{"formula": "MnFe4Ga", "sg": "P3m1", "case": "elements: metals", "xc": "r2SCAN", "energy of the cheapest swap of two unlike atoms [eV]": -0.74}